Q: What does r2SCAN give for Nb4SiC3 (space group P63/mmc) (remark: metallic, and in good metals electrons carry most of the heat)?
A: The κe (Wiedemann–Franz, 300 K) is 14 W/m·K, the bulk modulus divided by modulus of rigidity is 1.86, the longitudinal sound velocity is 7.77 km s⁻¹, the shear wave velocity is 4.34 km s⁻¹, the mean sound velocity vm is 4.84 km s⁻¹, the TD is 619 K and the κph,min is 1.7 W/m·K.

Task: estimate the r2SCAN result for Sc5Ge4 (space group C2/m).
Answer: bulk resistivity times mean free path along the axis where the product is largest 55.3 ×10⁻¹⁶ Ω m² and transport spin polarisation 0.0 %

Task: estimate the r2SCAN+U shifted to the HSE06 gap result for VTa2Ba3O9 (space group P-3m1).
Answer: RI at 589 nm (polarization ⊥ c) 2.61 and refractive index nc at 589 nm 2.72

Q: What does r2SCAN+rVV10 give for Ag2Pb3Br8 (space group C2/m)?
A: The density of states effective mass for electrons is 0.82 mₑ, the CB effective density of states at 300 K is 1.9e+19 per cm³, the energy of the next conduction band above the lowest one is 0.66 eV, the hole effective mass mp* is 1.7 mₑ, the hole density-of-states effective mass is 2.5 mₑ and the Nv at 300 K is 9.8e+19 per cm³.

Task: estimate the r2SCAN result for Zr2CrNa3S6 (space group C2/m).
Answer: Cr 3d orbital occupancy per atom 4.7, chromium 3d band centre (filled states only, Fermi level at zero) -2.64 eV, Zr 4d orbital occupancy per atom 2.7, S 3p orbital occupancy per atom 4.9 and sulfur 3p band centre (filled states only, Fermi level at zero) -4.35 eV

Q: What does r2SCAN give for CdAu3Mg2Y3 (space group Amm2)?
A: The Mg–Au nearest-neighbor distance is 2.72 Å, the Au–Cd nearest-neighbor distance is 2.88 Å and the Y–Au nearest-neighbor distance is 3.05 Å.

Task: estimate the r2SCAN+rVV10 result for MgHgSe2 (space group Pmn21).
Answer: bulk modulus divided by modulus of rigidity 3.50, longitudinal sound velocity 3.49 km s⁻¹, shear wave velocity 1.59 km s⁻¹, mean sound velocity vm 1.79 km s⁻¹, TD 177 K and κph,min 0.41 W/m·K

Task: estimate the r2SCAN+U result for MnCuSbO6 (space group P42nm).
Answer: electron band mass 3.40 mₑ